First-principles data

Crystal, Space group, Theory, Result, observed
zinc-blende CdTe, F-43m, r2SCAN+rVV10, theoretical density 5.75 g/cm³; decomposition energy (negative if stable) -287 meV atom⁻¹; energy of cohesion 2.43 eV per atom, "density = 5.849 g/cm³, cohesive energy = 2.06 eV per atom (heats of formation)"
CsNb2O6, Fd-3m, r²SCAN, theoretical density 4.70 g/cm³; decomposition energy (negative if stable) 130 meV atom⁻¹; energy of cohesion 5.96 eV per atom; DOS(EF) 0.50 per eV per atom, -
LiRhIn2, Fm-3m, r²SCAN, theoretical density 8.35 g/cm³; energy of cohesion 3.45 eV per atom; DOS(EF) 0.348 per eV per atom, -
CdGa2O4, R3m, GGA-PBEsol, theoretical density 6.52 g/cm³; decomposition energy (negative if stable) 96 meV atom⁻¹, "CdGa2O4 (spinel, Fd-3m): density = 6.62 g/cm³ (X-ray density)"
CdGe6Te7, Cm, r2SCAN+rVV10, theoretical density 6.29 g/cm³; energy of cohesion 3.17 eV per atom, -
Ta6PtAl, Pm-3, r²SCAN, theoretical density 15.75 g/cm³; decomposition energy (negative if stable) 36 meV atom⁻¹; energy of cohesion 7.41 eV per atom; DOS(EF) 1.06 per eV per atom, -
TlCuCd2Sb2Se2S4, Pmn21, r²SCAN, theoretical density 4.66 g/cm³; decomposition energy (negative if stable) 125 meV atom⁻¹; energy of cohesion 2.89 eV per atom, -
Cs6TlGaSb4, P-1, r²SCAN, theoretical density 4.24 g/cm³; decomposition energy (negative if stable) 27 meV atom⁻¹; energy of cohesion 2.13 eV per atom, -
SiC, P-3m1, r²SCAN, theoretical density 3.17 g/cm³; decomposition energy (negative if stable) 103 meV atom⁻¹; energy of cohesion 6.34 eV per atom, "SiC (α, P63mc): density = 3.17 g/cm³ (ceramic, sintered with B and Al additions, about 99% dense); SiC (β, F-43m): cohesive energy = 1227 kJ/mol (0 K, from formation enthalpies)"
Cu2ZnBeTe4, I-42m, r2SCAN+rVV10, theoretical density 5.97 g/cm³; decomposition energy (negative if stable) 51 meV atom⁻¹; energy of cohesion 3.21 eV per atom; DOS(EF) 0.52 per eV per atom, -
V4C7S8, P-3, r²SCAN, theoretical density 3.06 g/cm³; decomposition energy (negative if stable) 21 meV atom⁻¹; energy of cohesion 5.67 eV per atom; DOS(EF) 0.12 per eV per atom, -
RbCuHfS3, Cmcm, r2SCAN+rVV10, theoretical density 5.35 g/cm³; decomposition energy (negative if stable) -111 meV atom⁻¹; energy of cohesion 4.97 eV per atom, -
sulvanite-type Cu3TaTe4, -, r2SCAN+rVV10, theoretical density 7.13 g/cm³; decomposition energy (negative if stable) -70 meV atom⁻¹; energy of cohesion 4.14 eV per atom, -
VWCl6, P-31m, r2SCAN+U+rVV10, theoretical density 3.77 g/cm³; decomposition energy (negative if stable) 54 meV atom⁻¹, -
Tm2BeB3C2, Pmc21, GGA-PBEsol, theoretical density 8.03 g/cm³; decomposition energy (negative if stable) 33 meV atom⁻¹; DOS(EF) 0.22 per eV per atom, -
zircon-type ScPO4, I41/amd, r2SCAN+rVV10, theoretical density 3.72 g/cm³; decomposition energy (negative if stable) -175 meV atom⁻¹; energy of cohesion 6.42 eV per atom, "density = 3.71 g/cm³ (pretulite, calculated from X-ray cell)"
(OF2)(PF5), Pmn21, r2SCAN+rVV10, theoretical density 2.51 g/cm³; decomposition energy (negative if stable) 34 meV atom⁻¹; energy of cohesion 3.29 eV per atom, -
SrRh2Bi2, P4/nmm, r²SCAN, theoretical density 9.79 g/cm³; decomposition energy (negative if stable) 14 meV atom⁻¹; energy of cohesion 3.92 eV per atom; DOS(EF) 0.57 per eV per atom, -
SnSbTe, P3m1, r2SCAN+rVV10, theoretical density 6.40 g/cm³; decomposition energy (negative if stable) 17 meV atom⁻¹; energy of cohesion 3.09 eV per atom, -
Sc2C, P-3m1, r²SCAN, theoretical density 3.13 g/cm³; decomposition energy (negative if stable) 26 meV atom⁻¹; energy of cohesion 5.77 eV per atom; DOS(EF) 0.44 per eV per atom, -
CsBiO2, C2/c, r2SCAN+rVV10, theoretical density 6.63 g/cm³; energy of cohesion 3.76 eV per atom, -
AgInAl4Te8, C2, r2SCAN+rVV10, theoretical density 5.02 g/cm³; decomposition energy (negative if stable) -6 meV atom⁻¹; energy of cohesion 3.39 eV per atom, -
Cs3Bi2V3O12, R3c, r²SCAN, theoretical density 4.61 g/cm³; decomposition energy (negative if stable) 28 meV atom⁻¹; energy of cohesion 4.96 eV per atom, -
LiMg3PtAg3, R-3m, r2SCAN+rVV10, theoretical density 7.54 g/cm³; decomposition energy (negative if stable) 47 meV atom⁻¹; energy of cohesion 3.16 eV per atom; DOS(EF) 0.33 per eV per atom, -